First-principles data

With r2SCAN+rVV10//rev-vdW-DF2, we obtain for the reaction MoCp(CO)2(NO)(g) + 5 H2O2(g) → Mo(s) + 6 CO2(g) + CO(g) + 15/2 H2(g) + 1/2 N2(g) (remark: this method missed its lab check, putting depositions too far uphill) a ΔE_rxn (electronic) of -13.58 eV, a Gibbs free energy of reaction at 200 °C and 1 bar partial pressure of each gas of -20.17 eV, a Gibbs free energy of reaction at 300 °C and 1 bar partial pressure of each gas of -21.23 eV and a Gibbs free energy of reaction at 400 °C and 1 bar partial pressure of each gas of -22.30 eV.
Calculations on the reaction Ta(N(CH3)2)5(g) + 2 SiCl4(g) + 3/2 H2(g) → TaSi2(s) + 5 HCN(g) + 5 CH4(g) + 8 HCl(g) with RPBE//rev-vdW-DF2 (remark: this method missed its lab check, putting depositions too far uphill) yield a ΔE_rxn (electronic) of 8.72 eV, a Gibbs free energy of reaction at 200 °C and 1 bar partial pressure of each gas of -2.21 eV, a Gibbs free energy of reaction at 300 °C and 1 bar partial pressure of each gas of -4.22 eV and a Gibbs free energy of reaction at 400 °C and 1 bar partial pressure of each gas of -6.22 eV.
With RPBE//rev-vdW-DF2, we obtain for the reaction Ru(PhEt)(chd)(g) + 16 N2O(g) → Ru(s) + C6H6(g) + 8 CO2(g) + 6 H2(g) + 16 N2(g) (PhEt: ethylbenzene, chd: 1,3-cyclohexadiene) (remark: this method missed its lab check, putting depositions too far uphill) a ΔE_rxn (electronic) of -37.81 eV, a Gibbs free energy of reaction at 200 °C and 1 bar partial pressure of each gas of -49.01 eV, a Gibbs free energy of reaction at 300 °C and 1 bar partial pressure of each gas of -50.96 eV and a Gibbs free energy of reaction at 400 °C and 1 bar partial pressure of each gas of -52.95 eV.
With optB88-vdW//rev-vdW-DF2, we obtain for the reaction Rh(acac)(CO)2(g) + 1/2 [Al(N(CH3)2)3]2(g) → RhAl(s) + CH3CCC(CH3)O(g) + 1/2 HN(CH3)2(g) + 5/2 CH3NCH2(g) + 2 CO(g) + 1/2 H2(g) + H2O(g) (acac: acetylacetonate) (remark: this method missed its lab check, putting depositions too far uphill) a ΔE_rxn (electronic) of 6.05 eV, a Gibbs free energy of reaction at 200 °C and 1 bar partial pressure of each gas of 0.81 eV, a Gibbs free energy of reaction at 300 °C and 1 bar partial pressure of each gas of -0.16 eV and a Gibbs free energy of reaction at 400 °C and 1 bar partial pressure of each gas of -1.14 eV.